DFT-r2SCAN run on NdMnPO (P4/nmm) finished: mean-field transition temperature TMF without 4f moments = 1620 K, Weiss constant θ without 4f-electron moments = -2490 K, bandwidth of spin-wave excitations = 238 meV, fastest spin-wave speed = 26 km/s
r²SCAN+rVV10 run on Fr3OAt (P6_3/mmc) finished: hull distance = 0.0 meV atom⁻¹, crystallographic density Dx = 6.99 g cm⁻³, energy of formation including the spin-orbit interaction = -1.338 eV atom⁻¹
DFT-r2SCAN run on Ti4Bi2N (I4/mmm) finished: distance between the nearest titanium and nitrogen atoms = 1.98 Å, distance between the nearest titanium and bismuth atoms = 3.01 Å
DFT-r2SCAN run on RuRh6Pt5 (Immm) finished: average interband ε₂ between 800 and 2500 nm = 81